Calculated properties

With r²SCAN+D3(BJ), we obtain for KCl2 (Fm-3m) a density of states N(E) averaged over approximately E_F ± 0.2 eV of 2.385 states/eV per atom, a mean magnitude of the group velocity on the Fermi surface of 1.761 10⁵ m/s and an energy per atom referenced to the C2/m structure of 386.3 meV/atom.
Calculations on Fe5Ga3 (Cmmm) with PBEsol yield a density of states N(E) averaged over approximately E_F ± 0.2 eV of 1.004 states/eV per atom, a near-E_F spin polarization of -52.94 %, a maximum spin magnetic moment on a single atom of 2.478 Bohr magnetons, a spin-orbit-induced magnetic anisotropy energy (positive for an easy axis) of 0.002 meV/atom, a volumetric magnetocrystalline anisotropy K_mc (positive for easy axis, negative for easy plane) of 0.035 MJ/m³ and a m_L (most magnetic element) of 0.049 Bohr magnetons.
Calculations on Mo5W4Nb (P4/mmm) (+2% axial strain along [001] at fixed cross-section) with r2SCAN yield a density of states N(E) averaged over approximately E_F ± 0.2 eV of 0.575 states/eV per atom and a σ (uniaxial, tension positive) of 9.426 GPa.
Calculations on Ni5Hf (Cmmm) with HSEsol yield a density of states N(E) averaged over approximately E_F ± 0.2 eV of 0.390 states/eV per atom.
Calculations on BaSrZn2Sn2 (P-3m1) (-2.4% biaxial strain in the (0001) plane) with r2SCAN yield a density of states N(E) averaged over approximately E_F ± 0.2 eV of 0.258 states/eV per atom, an E(ε) − E(0) of 11.89 meV/atom and an average in-plane stress (σ_xx + σ_yy)/2 (tensile > 0) of -2.607 GPa.
With HSE12s, we obtain for CoFe3Si4 (R3) a density of states N(E) averaged over approximately E_F ± 0.2 eV of 0.243 states/eV per atom, a near-E_F spin polarization of -22.46 % and a maximum spin magnetic moment on a single atom of 2.648 Bohr magnetons.
With r2SCAN, we obtain for A15 IrV3 (+3% shear deformation between [110] and [001]) (remark: doubtful) a density of states N(E) averaged over approximately E_F ± 0.2 eV of 0.606 states/eV per atom.
Calculations on Al2Ti5C2N (R-3m) with LDA yield a density of states N(E) averaged over approximately E_F ± 0.2 eV of 0.411 states/eV per atom.
Calculations on Ni5Ti (C2/m) with PBEsol yield a density of states N(E) averaged over approximately E_F ± 0.2 eV of 1.050 states/eV per atom, an arithmetic mean of the Voigt and Reuss shear moduli of 89.95 GPa, a modulus of elasticity (Hill average) of 237.4 GPa, an energy per atom referenced to the Cmmm structure of 13.83 meV/atom, an isotropic Poisson ratio (VRH) of 0.320 and a longitudinal sound speed in the polycrystalline material of 6.282 km/s.
Calculations on InAlTe3 (Pm-3m) with LDA (remark: doubtful) yield a density of states N(E) averaged over approximately E_F ± 0.2 eV of 0.570 states/eV per atom.
With LDA, we obtain for TaTiCo2 (P4/mmm) a density of states N(E) averaged over approximately E_F ± 0.2 eV of 1.377 states/eV per atom and a mean magnitude of the group velocity on the Fermi surface of 3.100 10⁵ m/s.
Calculations on Mn2CoFe3 (C2/m) (ε_biax = +1.6% in the (001) plane, all other strains zero) with PBEsol (remark: doubtful) yield a density of states N(E) averaged over approximately E_F ± 0.2 eV of 1.210 states/eV per atom, a near-E_F spin polarization of 3.56 %, a maximum spin magnetic moment on a single atom of 1.760 Bohr magnetons, an E(ε) − E(0) of 7.496 meV/atom and an average in-plane stress (σ_xx + σ_yy)/2 (tensile > 0) of 7.231 GPa.
With HISS, we obtain for 3R-tantalum diselenide a density of states N(E) averaged over approximately E_F ± 0.2 eV of 0.629 states/eV per atom and a mean magnitude of the group velocity on the Fermi surface of 3.373 10⁵ m/s.
With PBEsol, we obtain for Ni2Pt5Co2Pd (P2/m) (uniaxial strain ∥ [100]: -2%) a density of states N(E) averaged over approximately E_F ± 0.2 eV of 1.187 states/eV per atom, a near-E_F spin polarization of -44.20 %, a maximum spin magnetic moment on a single atom of 1.918 Bohr magnetons, an E(ε) − E(0) of 5.392 meV/atom and a σ (uniaxial, tension positive) of -6.275 GPa.
Calculations on Zn3Ni2V (P4/mmm) with AM05 yield a density of states N(E) averaged over approximately E_F ± 0.2 eV of 0.574 states/eV per atom.
Calculations on NiZrGeAs (P4/nmm) (at 4 GPa) with LDA (remark: doubtful: the average over energy may be far from the value at the Fermi level itself, and can even change the other way) yield a density of states N(E) averaged over approximately E_F ± 0.2 eV of 0.791 states/eV per atom.
Calculations on Ta2Ru (P-3m1) with LDA yield a density of states N(E) averaged over approximately E_F ± 0.2 eV of 0.421 states/eV per atom.
Calculations on Al5Cu3Ru (I-4m2) (+2.4% axial strain along [100] at fixed cross-section) with OFR2 yield a density of states N(E) averaged over approximately E_F ± 0.2 eV of 0.486 states/eV per atom.
Calculations on lead dioxide (I4_1/amd) (ε_biax = +3% in the (100) plane, all other strains zero) with r2SCAN yield a density of states N(E) averaged over approximately E_F ± 0.2 eV of 0.676 states/eV per atom, an E(ε) − E(0) of 21.49 meV/atom and an average in-plane stress (σ_xx + σ_yy)/2 (tensile > 0) of 6.623 GPa.
Calculations on Zn4CuAu (C2/m) with PBEsol yield a density of states N(E) averaged over approximately E_F ± 0.2 eV of 0.208 states/eV per atom.
With LDA, we obtain for NiCoW2Nb4 (R-3m) (biaxially strained by +2% in the (0001) plane) a density of states N(E) averaged over approximately E_F ± 0.2 eV of 0.921 states/eV per atom, a near-E_F spin polarization of 13.51 %, a maximum spin magnetic moment on a single atom of 0.724 Bohr magnetons, an E(ε) − E(0) of 13.32 meV/atom and an average in-plane stress (σ_xx + σ_yy)/2 (tensile > 0) of 6.958 GPa.
Calculations on Cu2AgCd3Mg2 (C222) with AM05 yield a density of states N(E) averaged over approximately E_F ± 0.2 eV of 0.231 states/eV per atom.
Calculations on Si7C (Pm) (at a pressure of 7.5 GPa) with v2-sregTM yield a density of states N(E) averaged over approximately E_F ± 0.2 eV of 0.081 states/eV per atom.
Calculations on RuV7 (I4/mmm) (uniaxial strain ∥ [001]: -1.5%) with r²SCAN+rVV10 yield a density of states N(E) averaged over approximately E_F ± 0.2 eV of 1.042 states/eV per atom, an E(ε) − E(0) of 2.170 meV/atom and a σ (uniaxial, tension positive) of -3.474 GPa.